First-principles data

With PBEsol+DMFT, we obtain for rhombohedral IrRh2CoAl4 [R-3m] a highest long-lived on-site d-electron moment in the paramagnetic (PM) phase of 0.267 μB, a largest instantaneous d-shell moment m_inst of 1.368 μB and a quasi-particle mass in units of the bare band mass of 1.286. Calculations on O_N in cubic Mn8N [Fm-3m] (1 out of 4) with PBEsol+DMFT yield a highest long-lived on-site d-electron moment in the paramagnetic (PM) phase of 3.201 μB and a largest instantaneous d-shell moment m_inst of 3.468 μB.